Computed values

| Formula | Symmetry | Case | Method | Mean electron mass by G0W0 [mₑ] |
|---|---|---|---|---|
| tetragonal strontium bismuth tantalate | - | - | G₀W₀@r²SCAN, with spin-orbit coupling where it matters, averaged at 300 K, over all directions | 1.04 |
| CdGeS | Imm2, orthorhombic | start: r²SCAN, carriers: electrons | G₀W₀@r²SCAN, with spin-orbit coupling where it matters, averaged at 300 K, over all directions | 0.11 |
| PtSiS | Pca21, orthorhombic | - | G₀W₀@r²SCAN, with spin-orbit coupling where it matters, averaged at 300 K, over all directions | 0.31 |
| TiPbBa2O6 | Fm-3m, cubic | start: r²SCAN, carriers: electrons | G₀W₀@r²SCAN, with spin-orbit coupling where it matters, averaged at 300 K, over all directions | 0.39 |
| Be2Zn3S5 | Cm, monoclinic | start: r²SCAN, carriers: electrons | G₀W₀@r²SCAN, with spin-orbit coupling where it matters, averaged at 300 K, over all directions | 0.41 |
| inverse spinel magnesium orthostannate | Imma, orthorhombic | start: r²SCAN, carriers: electrons | G₀W₀@r²SCAN, with spin-orbit coupling where it matters, averaged at 300 K, over all directions | 0.33 |
| ZnPdO3 | R-3 | - | G₀W₀@r²SCAN, with spin-orbit coupling where it matters, averaged at 300 K, over all directions | 1.52 |